First-principles data

When a (100) thin film of TlHF2 (around 9 Å in thickness, indices relative to the ordered structure's axes, outermost F exchanged for Cl) is calculated with HSE06, the computed VBM–CBM gap is 3.65 eV.